DFT results

DFT (PBE) predicts that IrRh (P4/mmm, no. 123) (-2.25% (001) biaxial strain) has a perpendicular strain ε_⊥ along the (001) normal of 1.898 %.